We ran PBEsol ΔSCF on r²SCAN+rVV10 geometries on a C atom (bonded to 2 O, and to O of the surface) of intact adsorbed CO2 on ZnO(0001) (wurtzite, hydroxylated, 5.6 bridging OH/nm²) (adsorption density 0.92 nm⁻²) (remark: not checked against measurements; the slab has an unscreened polarization field; a bond of the surface opens; less sure, as electrons probably drifted into a level that the hole pulls down) and found that its EB(C 1s) − EB(C 1s of C bonded to 2 O in gas-phase CO2) is -5.47 eV.
When a pair made of a carbon substitutional on oxygen and a lanthanum substitutional on hafnium (C_{O}–La_{Hf}) in m-hafnia (charge +3, on the O site with 3 Hf at 2.04 to 2.14 Å, atom: C with 2 O at 1.30 to 1.33 Å and 2 Hf at 2.38 to 2.65 Å, part of the defect) is calculated with PBEsol ΔSCF on r²SCAN geometries (remark: such values missed their lab check; less sure, as charge may have moved towards the hole), the C 1s XPS chemical shift vs. interstitial C (q = +4) is -3.06 eV.